| Crystal | Case | Theory | Remark | Log10 of the equilibrium fractional coverage by the intact molecule, ignoring reactions (250 °C) |
|---|---|---|---|---|
| methyl-terminated amorphous SiO2 with residual OH (2.8 Si-CH3 and 1.4 OH per nm²), a model of SiOCH | CF3COOH adsorbed, 1.45 nm² cell, gas at 10 Pa | transition-state theory on HSE06-D3(BJ)//r2SCAN+rVV10 | not checked against measurements; one patch of a glass that a learned potential made; the slab may have a lower form | -6.4 |
| non-crystalline Si3N4 with 4.3 surface NH2 and 4.3 surface NH per square nanometer | RuO4 adsorbed on a full inhibitor layer of butanoic acid (bound by nPrCOOH + NH2* → C4H7O2* + NH3; 4.3 per nm²), less one molecule per cell,, 1.16 nm² cell, gas at 10 Pa | transition-state theory on optB88-vdW//r2SCAN+rVV10 | not checked against measurements; one patch of a glass that a learned potential made; the slab has a lower form; with estimated vibrations | -7.0 |